Computed values

Crystal; Theory; Remark; Reaction energy with each species adsorbed separately [eV]
CH2OH(ads) → CH2(ads) + OH(ads) on η2-phase CuAl(001), Al/Cu-terminated, Miller indices referred to axes b < c < a; optB88-vdW//rev-vdW-DF2; not checked against measurements; -1.24